Computed values

LaYH2O4 in Pm, 1/1 superlattice by r2SCAN -> La–neighbour distance averaged over the 7 closest atoms 2.472 Å, Y–neighbour distance averaged over the 7 closest atoms 2.366 Å